{"compound": "Cr3IrB3", "space_group": "Cmcm", "method": "r2SCAN", "N(E_F) including spin-orbit coupling [per eV per atom]": 0.35, "E_coh with spin-orbit coupling [eV/atom]": 5.35}
{"compound": "Pd7Pt3Cu2", "space_group": "P2/m", "method": "r2SCAN", "N(E_F) including spin-orbit coupling [per eV per atom]": 1.36}